Simulation summary

CaMg2S3 [C2/m] by HLE16 (remark: doubtful) → electron effective mass m* 0.66 mₑ
Pb3Zn3S2Se4 [P-3m1] by HLE16 → electron effective mass m* 0.25 mₑ